DFT results

compound & system & functional & remark & result \\
\hline
free-standing (010) slab of monoclinic (P21/c) ZrO2 with 6 cation layers & surface loading of 2 HCl for every 27 Å² of each face & one-shot HSE06 on r2SCAN+rVV10 orbitals and geometries & this method missed its lab check; sensitive to the arrangement of H; the k-mesh can miss a band edge & ionisation energy (from the bulk band edge, mean of both faces) 9.26 eV \\
freestanding HfO2 membrane with (100) faces and 6 cation layers, derived from the polar oIII polymorph (Pca2_1) & top and bottom surfaces each with 1 adsorbed NH3 per 25 Å² cell, polar direction c & r2SCAN+rVV10 & the same calculation in HSE06 missed its lab check; sensitive to the arrangement of H; the k-mesh can miss a band edge & ionisation energy (from the bulk band edge, face with the higher vacuum level) 6.74 eV; ionisation energy (from the bulk band edge, face with the lower vacuum level) 5.52 eV \\